At the optB88-vdW level, Hf_Ti (site 2 of 3) in Ti4Nb3Al9 [P4/mmm] (site fraction 1/8) (remark: doubtful: it includes the strain energy of another functional's geometry) shows a substitution energy E_sub of 0.3 eV.